First-principles data

| crystal | symmetry | system | functional | remark | result |
|---|---|---|---|---|---|
| the reaction CH3CHCH2* → CH3CCH2* + H* on Al/Rh-terminated RhAl(110) | - | - | rev-vdW-DF2 | not checked against measurements | ΔrE for separately adsorbed species 0.39 eV |
| the gas-phase reaction BMe2(OiPr) → BMe2(OH) + propene | - | - | transition-state theory on ωB97M-V//PBE0-D3(BJ) | not checked against measurements | log10 k_uni (s⁻¹) in the high-pressure limit at 200 °C -14.6; log10 k_uni (s⁻¹) in the high-pressure limit at 300 °C -9.6; log10 k_uni (s⁻¹) in the high-pressure limit at 400 °C -6.1 |
| aqueous cleavage of the Ge-Si bond of GeH-Si at a corner of a ten-atom cage cut from silicon and capped with H, as on a (111) face, with Si elsewhere (a cluster model of SiGe) by F⁻ | - | 3 further explicit waters, etchant at 1 mol/L, direct path with no adduct | ωB97M-V/SMD//B3LYP-D4 | this method missed its lab check; the change with temperature is unreliable; ωB97M-V's barriers for Ge and SiGe are far above those from measured etch rates | Gibbs free energy barrier at 80 °C (largest rise from the reactants or any preceding minimum) 179.8 kJ mol⁻¹; log10 of the pseudo-first-order Eyring rate constant per bond in s⁻¹ at 80 °C and 1 mol/L etchant -13.7 |
| RhSi | Pnma | (001) surface, outer planes as cut: Rh/Si/Si/Rh at depths of 0.0/0.9/1.7/2.6 Å, axes: 5.6 × 3.1 × 6.4 Å | optB88-vdW//rev-vdW-DF2 | not checked against measurements | workfunction 4.84 eV |
| the reaction Ti(NH3)Br3* → TiBr3* + NH3* on N/Ti-terminated TiN(100) | - | - | rev-vdW-DF2 | this method puts whole depositions too far uphill | ΔrE for separately adsorbed species 0.28 eV |
| amorphous InZnO_x (In/Zn = 1/2) | - | O atom (bonded to 3 In and 1 Zn; 4.00 Å from the defect) at interstitial H (charge -1; as a hydroxyl; nearest metals Zn at 2.5 Å, Zn at 2.5 Å, Zn at 2.6 Å, Zn at 2.6 Å and In at 2.7 Å) | r2SCAN | such values missed their lab check; a learned potential made the glass; it may ionize in a larger cell; metals trap two of the electrons, and in HSE06 such forms are almost never as stable as charge +1; the sign means little, as η is near 1 | oxygen-17 quadrupolar coupling C_Q -2.26 MHz; electric-field-gradient (EFG) asymmetry η 0.91 |
| interstitial H in a-InGaZnO4 at a reduced density of 5.24 g/cm³ | - | mean over samples | DD-PBE0 + transition-state theory with r2SCAN prefactors | a learned potential made the glass; the activation energy is too high, to judge by measurements | effective activation energy of defect diffusion, charge state +1, 100 to 400 °C 1.25 eV |
| methylated amorphous SiO2 (a model of SiOCH), with 2.8 Si-CH3 and 1.4 OH per nm² | - | reaction AcOH → OAc* + H* (by O-H scission, opening one of the surface's Si-O bonds; AcOH = acetic acid), 1.45 nm² cell, gas at 10 Pa | transition-state theory on rev-vdW-DF2//r2SCAN+rVV10 | this method missed its lab check on sticking probabilities; a lower, reacted state exists; one patch of a glass that a learned potential made; the slab may have a lower form; with estimated vibrations | log10 of the forward rate constant from the adsorbed state (s⁻¹) at 250 °C -3.4 |